Simulation summary

- In$_{2}$Ga$_{6}$P$_{7}$As (R3m, No. 160), Sn on the Ga site (site 5 of 6), substituted fraction x = 1/18: PET-MAD-S 1.6 (machine-learned potential) substitution energy 1.08 eV
- LiYF$_{4}$ (lithium yttrium fluoride) (I4$_{1}$/a, No. 88), (001) face, thickness t = 10.7 Å: vdW-DF-cx computed minimum vertical band gap 7.309 eV; vs measured: bulk LiYF4 (scheelite, I41/a): band gap 10.0 eV
- MgScPtAu intermetallic (F$\bar{4}$3m, No. 216): MACE-MPA-0 (machine-learned potential) formation energy -0.89 eV per atom
- InGa3Al2N6 (P2), neutral In-on-Ga antisite (site 1 of 2), 24-atom cell, from the pure elements: r²SCAN formation energy 1.58 eV
- Zr$_{4}$PtGa intermetallic (P4/mcc, No. 124), (101) face, thickness t = 8.4 Å: r²SCAN surface energy γ 1.77 J/m2
- Hf$_{5}$Te$_{4}$ (hafnium telluride) (I4/m, No. 87), W on the Hf site (13-fold site), substituted fraction x = 1/15: optPBE-vdW (remark: doubtful: it includes the strain energy of another functional's geometry) substitution energy 1.94 eV
- C14 NbMn$_{2}$(10$\bar{1}$0) surface, thickness t = 4.1 Å: LDA net magnetization 0.38 μB per atom
- Hf$_{2}$TiS$_{5}$Se, two-dimensional crystal: r2SCAN+D3(BJ)-ATM conduction band minimum below the vacuum level 5.52 eV
- ScAuSn (P63mc), (10-10) surface, 15.7 Å film: HSEsol vacuum work function 4.69 eV
- Pd3AuBi2Sb6 (R-3), Sn substituting for Bi, 1 in 8: PBEsol substitution energy -0.20 eV
- Ba$_{8}$SrPt$_{4}$ intermetallic (P$\bar{1}$, No. 2), neutral Ba vacancy (site 1 of 4), 26-site supercell, all Δμ = 0 relative to the elemental phases: optPBE-vdW (remark: doubtful: it includes the strain energy of another functional's geometry) formation energy 2.41 eV
- In$_{7}$GaAsSb$_{7}$ (Cm, No. 8): r²SCAN lattice parameter along the a axis 7.898 Å, length of lattice vector b 4.562 Å, c-axis length 29.95 Å
- Pb$_{5}$Se$_{5}$S (C2/m, No. 12): r²SCAN volume 29.5 Å³/atom
- Ni$_{4}$Cu$_{3}$Zn intermetallic (I4/mmm, No. 139), (100) face, thickness t = 4.0 Å: HSE06 (remark: doubtful: it includes the strain energy of another functional's geometry) surface energy γ 1.08 J/m2
- YRhSb (yttrium rhodium antimonide) (F$\bar{4}$3m, No. 216), Sc on the Y site, substituted fraction x = 1/8: r²SCAN density of states within about 0.4 eV of the Fermi energy 0.845 states/eV per atom
- HfTi3Bi2P2 (P3m1), (11-20) surface, 7.3 Å film: HSE06 density of states within about 0.2 eV of the Fermi energy 0.440 states/eV per atom